Calculations on Mn5FeSi2 (P-4m2) with DFT-r2SCAN yield a total magnetic moment per atom of 0.18 Bohr magnetons per atom.

Calculations on PrThAsSe (R3m) with r²SCAN+rVV10 yield a volume per atom of 27.0 Å³/atom.

Calculations on Sr2ReTcO6 (R-3) with DFT-r2SCAN yield a volume per atom of 12.4 Å³/atom.

Calculations on GdAlO3 (Pm-3m) with DFT-r2SCAN yield a density ρ of 7.58 g/cc, a formation energy with respect to competing phases of 70 meV/atom and a cohesive energy (E_coh) of 6.74 eV atom⁻¹. Experiment gives GdAlO3 (perovskite, Pnma) a density of 7.44 g/cm³.